Computed values

Task: estimate the PBEsol result for an individual copper adatom on a two-monolayer pseudomorphic palladium film on W(110) (remark: not checked against measurements; probably depends on the cell's size; the added element's arrangement is assumed).
Answer: barrier for exchange with a surface atom 0.813 eV

Task: estimate the r²SCAN+rVV10 result for a single Mo adatom on Cu(100) with Sb in a quarter of its top layer (remark: not checked against measurements; the search for paths was incomplete; a lower site may have been missed; the adatom is metastable, as it's lower once it enters or rearranges the surface; the added element's arrangement is assumed).
Answer: barrier for exchange with a surface atom 0.000 eV